{"compound": "MoO3", "space_group": "Cmcm", "system": "(111) surface, ending in half a plane of O over O and O", "method": "r2SCAN meta-GGA", "mean in-plane tensile surface stress [N/m]": -0.4}
{"compound": "monoclinic CaMn₂Bi₂", "space_group": "No. 11", "system": "(10-1) slab, top layer Bi, then Mn", "method": "r2SCAN meta-GGA", "mean in-plane tensile surface stress [N/m]": 0.6}